Calculated properties

Formula & Case & Theory & Remark & ⁷¹Ga C_Q [MHz] \\
\hline
InGaZnO$_{4}$ with an amorphous structure & Ga atom (bonded to 6 O; 3.72 Å from the defect) at an O vacancy (charge +2; the missing O was bonded to 2 In, 1 Ga and 1 Zn; nearest metals Ga at 2.2 Å, Zn at 2.4 Å, In at 2.4 Å, In at 3.0 Å and Zn at 3.4 Å) & LAK on r2SCAN geometries & such values missed their lab check; a learned potential made the glass & 15.1 \\